{"formula": "Co4NiAl5", "sg": "P4/mmm", "xc": "MEAM (force field)", "remark": "without LO-TO splitting", "top zone-centre optical mode [cm^-1]": 412}
{"formula": "HfTiBi", "sg": "Pnma", "xc": "PET-OMAD-S (machine-learned potential)", "remark": "without LO-TO splitting", "top zone-centre optical mode [cm^-1]": 293}